barium chromate(VI) (BaCrO₄) (I4₁/amd), (110) surface, d_slab = 8.3 Å by SCAN+rVV10 → conduction band minimum below the vacuum level 4.24 eV